When BH3 adsorbed on Mo(321) precovered with 1.8 acac per nm² (1.67 nm² cell, acac: acetylacetonate) is calculated with rev-vdW-DF2 (remark: this method missed its lab check on clean surfaces; the layer has a lower arrangement that the search missed; the clean surface's cell may differ in width), the E_ads − E_ads(clean surface), positive if weaker is -0.14 eV. When SiH2I2 adsorbed on Co/Si-terminated CoSi(100) precovered with 3.2 Me-amd per nm² (1.56 nm² cell, Me-amd: N,N'-dimethylacetamidinate) is calculated with rev-vdW-DF2 (remark: this method missed its lab check on clean surfaces; it may split as it lands; an adsorbate has partly split; an adsorbed state may be short-lived; the layer has a lower arrangement that the search missed; the clean surface's cell may differ in width; it binds differently on the clean surface), the E_ads − E_ads(clean surface), positive if weaker is 1.92 eV. When RuCp2 adsorbed on Ru(10-15) precovered with 11.8 H per nm² (1.69 nm² cell) is calculated with optB88-vdW//rev-vdW-DF2 (remark: the same calculation in rev-vdW-DF2 missed its lab check on clean surfaces; an adsorbate's ring lies on the surface, and has nearly left its metal; an adsorbed state may be short-lived; it binds differently on the clean surface), the E_ads − E_ads(clean surface), positive if weaker is 1.32 eV. When N2H4 on Cp-precovered Rh(211) (1.7 Cp/nm²) (1.78 nm² cell) is calculated with r2SCAN+rVV10//rev-vdW-DF2 (remark: the same calculation in rev-vdW-DF2 missed its lab check on clean surfaces; the search may have missed a lower arrangement of the layer; the slab's lower magnetic state isn't used; the clean surface's cell may differ in width), the E_ads − E_ads(clean surface), positive if weaker is 0.32 eV. When CH2CCH2 adsorbed on Ir(111) already carrying 6.2 CH3C adsorbates per square nanometre (1.61 nm² cell) is calculated with optB88-vdW//rev-vdW-DF2 (remark: the same calculation in rev-vdW-DF2 missed its lab check on clean surfaces; the clean surface's cell may differ in width), the E_ads − E_ads(clean surface), positive if weaker is 0.88 eV. When AlI3 adsorbed on Al/Ni-terminated NiAl(110) precovered with 2.4 acac per nm² (1.64 nm² cell, acac: acetylacetonate) is calculated with RPBE//rev-vdW-DF2 (remark: the same calculation in rev-vdW-DF2 missed its lab check on clean surfaces; it may split as it lands; the clean surface's cell may differ in width), the E_ads − E_ads(clean surface), positive if weaker is 1.49 eV. When HF adsorbed on Ru/Si-terminated CsCl-type RuSi(110) precovered with 10.3 F per nm² (0.97 nm² cell) is calculated with rev-vdW-DF2 (remark: this method missed its lab check on clean surfaces; the surface itself rearranges; the layer rearranges into a lower form than its reference; the layer has a lower arrangement that the search missed; the search may have missed a lower arrangement of the layer; may include a further rebuilding of the surface; the layer is metastable; it binds differently on the clean surface), the E_ads − E_ads(clean surface), positive if weaker is -0.40 eV. We ran r2SCAN+rVV10//rev-vdW-DF2 on Cu(acac)2 adsorbed on Al-terminated θ-CuAl2(001) precovered with 10.9 O per nm² (1.83 nm² cell, acac: acetylacetonate) (remark: the same calculation in rev-vdW-DF2 missed its lab check on clean surfaces; the surface itself rearranges; the layer rearranges into a lower form than its reference; an adsorbed state may be short-lived; it may split as it lands; the layer has a lower arrangement that the search missed; the clean surface was searched harder than the layer; it binds differently on the clean surface) and found that its E_ads − E_ads(clean surface), positive if weaker is 0.14 eV. When SiH3SiH2SiH2/TaSi2(10-12) (Si-terminated, Si precoverage 11.8 nm⁻²) (1.53 nm² cell) is calculated with RPBE//rev-vdW-DF2 (remark: the same calculation in rev-vdW-DF2 missed its lab check on clean surfaces; an adsorbed state may be short-lived), the E_ads − E_ads(clean surface), positive if weaker is 0.23 eV. We ran optB88-vdW//rev-vdW-DF2 on atomic I adsorbed on Si-terminated CoSi2(111) precovered with 3.4 (EtCp) per nm² (1.49 nm² cell) (remark: the same calculation in rev-vdW-DF2 missed its lab check on clean surfaces; the layer has a lower arrangement that the search missed; the clean surface's cell may differ in width) and found that its E_ads − E_ads(clean surface), positive if weaker is 0.05 eV. We ran r2SCAN+rVV10//rev-vdW-DF2 on SiCl4 adsorbed on the Si-terminated (011) surface of MnP-type RhSi (axes b < a < c) with 20.2 Rh per nm² adsorbed beforehand (1.58 nm² cell) (remark: the same calculation in rev-vdW-DF2 missed its lab check on clean surfaces; it binds differently on the clean surface) and found that its E_ads − E_ads(clean surface), positive if weaker is -0.58 eV. When Al(CH3)3 adsorbed on the N(CH3)2-precovered Al-terminated Al3Ta(110) surface (3.6 N(CH3)2/nm²) (1.4 nm² cell) is calculated with RPBE//rev-vdW-DF2 (remark: the same calculation in rev-vdW-DF2 missed its lab check on clean surfaces; it may split as it lands; an adsorbed state may be short-lived; it binds differently on the clean surface), the E_ads − E_ads(clean surface), positive if weaker is 0.54 eV. When Si2H6 on Ni/Si-terminated NiSi(111) + 1.3 iPr-amd/nm² precoverage (1.54 nm² cell, iPr-amd: N,N'-diisopropylacetamidinate) is calculated with optB88-vdW//rev-vdW-DF2 (remark: the same calculation in rev-vdW-DF2 missed its lab check on clean surfaces; an adsorbed state may be short-lived; the clean surface's cell may differ in width; it binds differently on the clean surface), the E_ads − E_ads(clean surface), positive if weaker is -0.28 eV. We ran RPBE//rev-vdW-DF2 on Al(CH3)2 on Al/Co-terminated CoAl(110) in the presence of preadsorbed chlorine (6.6 × 10¹⁴ atoms/cm²) (0.91 nm² cell) (remark: the same calculation in rev-vdW-DF2 missed its lab check on clean surfaces; an adsorbed state may be short-lived; it binds differently on the clean surface) and found that its E_ads − E_ads(clean surface), positive if weaker is 0.03 eV. When a SiH3N(CH3)2 adsorbate on Si-terminated Mo3Si(110) bearing 16.3 O atoms nm⁻² (1.35 nm² cell) is calculated with optB88-vdW//rev-vdW-DF2 (remark: the same calculation in rev-vdW-DF2 missed its lab check on clean surfaces; the surface itself rearranges; the layer rearranges into a lower form than its reference; it may split as it lands; the search may have missed a lower arrangement of the layer; may include a further rebuilding of the surface; it binds differently on the clean surface), the E_ads − E_ads(clean surface), positive if weaker is -0.40 eV. When AlI3 on Al/Rh-terminated RhAl(110) in the presence of preadsorbed chlorine (5.9 × 10¹⁴ atoms/cm²) (1.01 nm² cell) is calculated with r2SCAN+rVV10//rev-vdW-DF2 (remark: the same calculation in rev-vdW-DF2 missed its lab check on clean surfaces; an adsorbate has partly split; a ligand has nearly left the adsorbed molecule; an adsorbed state may be short-lived; it may split as it lands), the E_ads − E_ads(clean surface), positive if weaker is 1.06 eV. When SiH3SiH2SiH2 adsorbate on delta-Ni2Si(100) indexed with b < a < c, Ni termination, precovered with CO at 5.7 nm⁻² (1.05 nm² cell) is calculated with rev-vdW-DF2 (remark: this method missed its lab check on clean surfaces; the layer rearranges into a higher form than its reference, and a lower one may exist; an adsorbate has partly split), the E_ads − E_ads(clean surface), positive if weaker is 2.25 eV.